## Ca2SiO4 (space group #5)
r²SCAN results
n(Si 3p) per atom summed over filled states: 0.9
normalized first moment of the occupied Si 3p projected density of states about the VBM: -3.74 eV
n(O 2p) per atom summed over filled states: 5.3
normalized first moment of the occupied O 2p projected density of states about the VBM: -2.20 eV

## Ca2PdCu2 (space group #71)
r²SCAN results
n(Pd 4d) per atom summed over filled states: 9.6
normalized first moment of the occupied Pd 4d projected density of states about E_F: -3.04 eV
n(Cu 3d) per atom summed over filled states: 9.8
normalized first moment of the occupied Cu 3d projected density of states about E_F: -3.02 eV

## Ag2Zn2Ga (space group #15)
r²SCAN results
n(Ga 4p) per atom summed over filled states: 3.1
normalized first moment of the occupied Ga 4p projected density of states about E_F: -3.69 eV

## SrPd3As (space group #129)
r²SCAN results
n(Pd 4d) per atom summed over filled states: 9.4
normalized first moment of the occupied Pd 4d projected density of states about E_F: -2.75 eV
n(As 4s) per atom summed over filled states: 1.6
normalized first moment of the occupied As 4s projected density of states about E_F: -11.81 eV
n(As 4p) per atom summed over filled states: 3.8
normalized first moment of the occupied As 4p projected density of states about E_F: -3.84 eV

## Sc6CoIr5 (space group Cmmm)
r²SCAN results
n(Sc 3d) per atom summed over filled states: 1.9
normalized first moment of the occupied Sc 3d projected density of states about E_F: -2.70 eV
n(Co 3d) per atom summed over filled states: 7.9
normalized first moment of the occupied Co 3d projected density of states about E_F: -1.84 eV
n(Ir 5d) per atom summed over filled states: 8.1
normalized first moment of the occupied Ir 5d projected density of states about E_F: -3.00 eV

## Ba2TbNbO6 (space group I4/m)
r²SCAN results
n(O 2p) per atom summed over filled states: 5.1
normalized first moment of the occupied O 2p projected density of states about the VBM: -1.56 eV

## Sc3Zn4Ga2 (space group C2/m)
r²SCAN results
n(Sc 3d) per atom summed over filled states: 2.1
normalized first moment of the occupied Sc 3d projected density of states about E_F: -1.76 eV
n(Zn 3d) per atom summed over filled states: 9.9
normalized first moment of the occupied Zn 3d projected density of states about E_F: -7.50 eV
n(Ga 4s) per atom summed over filled states: 1.4
normalized first moment of the occupied Ga 4s projected density of states about E_F: -6.85 eV

## Fe6B2P (space group Immm)
r²SCAN results
n(Fe 3d) per atom summed over filled states: 6.8
normalized first moment of the occupied Fe 3d projected density of states about E_F: -2.89 eV
n(B 2p) per atom summed over filled states: 2.8
normalized first moment of the occupied B 2p projected density of states about E_F: -5.20 eV
n(P 3p) per atom summed over filled states: 3.8
normalized first moment of the occupied P 3p projected density of states about E_F: -5.90 eV

## BiTi2TaO8 (space group #12)
r²SCAN results
n(Bi 6s) per atom summed over filled states: 1.8
normalized first moment of the occupied Bi 6s projected density of states about the VBM: -8.05 eV
n(Bi 6p) per atom summed over filled states: 1.1
normalized first moment of the occupied Bi 6p projected density of states about the VBM: -4.64 eV
n(Ti 3d) per atom summed over filled states: 2.0
normalized first moment of the occupied Ti 3d projected density of states about the VBM: -3.74 eV

## NiSbS (space group Pmn21)
r²SCAN results
n(S 3p) per atom summed over filled states: 4.6
normalized first moment of the occupied S 3p projected density of states about E_F: -4.50 eV

## C5H5AgO4 (space group #4)
r2SCAN+rVV10 results
n(O 2p) per atom summed over filled states: 4.6
normalized first moment of the occupied O 2p projected density of states about the VBM: -4.48 eV

## YAuZn4 (space group #187)
r²SCAN results
n(Y 4d) per atom summed over filled states: 2.7
normalized first moment of the occupied Y 4d projected density of states about E_F: -2.31 eV
n(Au 5d) per atom summed over filled states: 9.7
normalized first moment of the occupied Au 5d projected density of states about E_F: -5.43 eV
n(Zn 3d) per atom summed over filled states: 10
normalized first moment of the occupied Zn 3d projected density of states about E_F: -7.71 eV

## Zr2Nb3Ge4 (space group #14)
r²SCAN results
n(Ge 4p) per atom summed over filled states: 2.9
normalized first moment of the occupied Ge 4p projected density of states about E_F: -3.80 eV

## SmNi9In2 (space group P4/mbm)
r²SCAN results
n(Sm 5d) per atom summed over filled states: 2.4
normalized first moment of the occupied Sm 5d projected density of states about E_F: -2.81 eV
n(Ni 3d) per atom summed over filled states: 8.8
normalized first moment of the occupied Ni 3d projected density of states about E_F: -2.09 eV
n(In 5s) per atom summed over filled states: 1.2
normalized first moment of the occupied In 5s projected density of states about E_F: -6.74 eV

## La2Co2SiC (space group Immm)
r²SCAN results
n(Si 3p) per atom summed over filled states: 3.1
normalized first moment of the occupied Si 3p projected density of states about E_F: -2.98 eV
n(C 2p) per atom summed over filled states: 3.2
normalized first moment of the occupied C 2p projected density of states about E_F: -3.77 eV

## ReO2Cl3 (space group #58)
r2SCAN+rVV10 results
n(Re 5d) per atom summed over filled states: 4.1
normalized first moment of the occupied Re 5d projected density of states about the VBM: -4.82 eV
n(O 2p) per atom summed over filled states: 4.4
normalized first moment of the occupied O 2p projected density of states about the VBM: -3.42 eV
n(Cl 3p) per atom summed over filled states: 5.3
normalized first moment of the occupied Cl 3p projected density of states about the VBM: -1.61 eV

## Rb2BaNb2O7 (space group #12)
r²SCAN results
n(Rb 4p) per atom summed over filled states: 6.0
normalized first moment of the occupied Rb 4p projected density of states about the VBM: -9.33 eV
n(Ba 5p) per atom summed over filled states: 5.9
normalized first moment of the occupied Ba 5p projected density of states about the VBM: -10.12 eV
n(Nb 4d) per atom summed over filled states: 2.6
normalized first moment of the occupied Nb 4d projected density of states about the VBM: -3.40 eV

## Dy2Pt9Ge3 (space group #15)
r²SCAN results
n(Dy 5d) per atom summed over filled states: 2.1
normalized first moment of the occupied Dy 5d projected density of states about E_F: -3.64 eV
n(Pt 5d) per atom summed over filled states: 9.0
normalized first moment of the occupied Pt 5d projected density of states about E_F: -3.67 eV
n(Ge 4s) per atom summed over filled states: 1.4
normalized first moment of the occupied Ge 4s projected density of states about E_F: -10.04 eV

## Rb3AmO4 (space group #13)
r²SCAN results
n(Rb 4p) per atom summed over filled states: 5.9
normalized first moment of the occupied Rb 4p projected density of states about the VBM: -10.71 eV
n(Am 6d) per atom summed over filled states: 1.5
normalized first moment of the occupied Am 6d projected density of states about the VBM: -2.92 eV
n(Am 5f) per atom summed over filled states: 5.8
normalized first moment of the occupied Am 5f projected density of states about the VBM: -1.36 eV

## Ba2InN (space group Cmcm)
r2SCAN+rVV10 results
n(Ba 5p) per atom summed over filled states: 5.9
normalized first moment of the occupied Ba 5p projected density of states about E_F: -12.97 eV
n(In 5s) per atom summed over filled states: 1.5
normalized first moment of the occupied In 5s projected density of states about E_F: -4.90 eV
n(In 5p) per atom summed over filled states: 2.2
normalized first moment of the occupied In 5p projected density of states about E_F: -1.21 eV

## ordered In0.5Al0.5F3 (space group #12)
r2SCAN+rVV10 results
n(F 2p) per atom summed over filled states: 5.6
normalized first moment of the occupied F 2p projected density of states about the VBM: -1.58 eV

## PbPrO2Cl (space group #11)
r²SCAN results
n(Pb 6s) per atom summed over filled states: 1.8
normalized first moment of the occupied Pb 6s projected density of states about the VBM: -5.63 eV
n(Pb 6p) per atom summed over filled states: 1.1
normalized first moment of the occupied Pb 6p projected density of states about the VBM: -2.29 eV
n(Pr 5d) per atom summed over filled states: 1.3
normalized first moment of the occupied Pr 5d projected density of states about the VBM: -2.81 eV

## C16H26NiO2S4 (space group #2)
r2SCAN+rVV10 results
n(Ni 3d) per atom summed over filled states: 8.8
normalized first moment of the occupied Ni 3d projected density of states about the VBM: -1.00 eV
n(H 1s) per atom summed over filled states: 0.7
normalized first moment of the occupied H 1s projected density of states about the VBM: -5.58 eV
n(C 2p) per atom summed over filled states: 2.8
normalized first moment of the occupied C 2p projected density of states about the VBM: -5.44 eV

## Ca8LaPt6 (space group #148)
r²SCAN results
n(La 5d) per atom summed over filled states: 2.4
normalized first moment of the occupied La 5d projected density of states about E_F: -2.87 eV
n(La 4f) per atom summed over filled states: 0.2
normalized first moment of the occupied La 4f projected density of states about E_F: -2.62 eV
n(Pt 5d) per atom summed over filled states: 9.4
normalized first moment of the occupied Pt 5d projected density of states about E_F: -3.02 eV